First-principles data

BaAg2SnS3Se [P1, no. 1], Hg_Ag center (site 2 of 2), 1 out of 8 by r2SCAN → a 6.455 Å, cell parameter along the b axis 6.494 Å, c-axis length 6.564 Å, average distance from the dopant site to its 5 nearest neighbors 2.895 Å, change in cell volume per atom 0.387 %
Pt2Zn3Sn2 [P6_3/mmc, no. 194], Al_Zn center (9-fold site), 1 out of 18 by PBEsol → DOS near E_F (about ±0.4 eV) 0.260 states/eV per atom
ordered Sn0.625Ge0.375O [Pmm2, no. 25], two-dimensional crystal, thickness of 2 layers by HSE06 → calculated minimum direct band gap 1.031 eV
NaLi3Cu2As2 [Pm] by PET-MAD-S 1.6 (machine-learned potential) → Hill shear modulus 21.47 GPa, Young's modulus (Voigt–Reuss–Hill average) 54.28 GPa, maximum phonon frequency at Γ (simulation cell) 340.1 1/cm, ΔE_mix vs. Cmcm Na2CuAs and Cmcm Li2CuAs 24.76 meV per atom, Poisson's ratio (Voigt–Reuss–Hill average) 0.264, polycrystalline longitudinal elastic wave velocity v_l 4.149 km s⁻¹
ZrTe2S6 [C2/m] by vdW-DF-C09 → calculated widest gap in the density of states around E_F 0.914 eV, calculated HOMO-LUMO gap 0.914 eV
CuCd6InO8 [P-42m, no. 111], neutral Va_Cd center (site 3 of 3), 32 atoms per supercell, pure elements as reference by HSE06 (remark: doubtful: it includes the strain energy of another functional's geometry) → E_f 1.93 eV
ZnTiNb2O8 [P2, no. 3], In_Zn center, 1 out of 4 by r2SCAN → substitution energy 0.48 eV
AlB2-type TiB2 [P6/mmm], (10-11) surface, 12.1 Å film by r2SCAN → work function Φ 4.55 eV; vs lab value: TiB2 (P6/mmm): work function = 3.95 eV (Richardson constant 35 A/cm2/K2, thermionic emission)
Li3BaNb4O12 [Im-3, no. 204], neutral Va_Nb center, supercell of 40 atoms by HSE06 → DOS near E_F (about ±0.4 eV) 0.555 states/eV per atom
MoPt8 [I4/mmm], (100) surface, 8.3 Å film by PET-OMat-S (machine-learned potential) → E_surf 1.94 J m-2
Ti5In11 [P4mm, no. 99], Hg_In center (site 1 of 7), 1 out of 22 by r2SCAN → DOS near E_F (about ±0.4 eV) 0.519 states/eV per atom
AlB2-type ScB2 [P6/mmm], V substituting for Sc, 1 in 8 by PBEsol → substitution energy 0.15 eV